First-principles data

r²SCAN-D4//ωB97X-D3(BJ) run on gaseous Ti(NMe2)(OH)2, name: (dimethylamido)dihydroxotitanium (remark: not checked against measurements; a ground state's spin is unsure) finished: adiabatic electron affinity = 0.03 eV, negative-ion vertical detachment energy = 0.47 eV
ωB97M-V//ωB97X-D3(BJ) run on gaseous CH2ClI, name: chloroiodomethane (remark: not checked against measurements) finished: adiabatic electron affinity for forming the anion as weakly bound fragments = 1.17 eV